First-principles data

Formula, Functional, Segregation energy ΔE_seg vs. bulk [eV], Change in electron Schottky barrier height [eV]
"As in a void of the film (site 3, with 2 Ti and 6 Si as neighbours) at a contact of amorphous Ti0.50Si0.50 on Si, sample 6", HSE06+SOC, 0.31, 0.084
"B_Si at the a-Ti₀.₃₃Si₀.₆₇/Si contact (plane 3, site 4, 4 Si neighbours, sample 4)", HSE06+SOC, -0.26, 0.742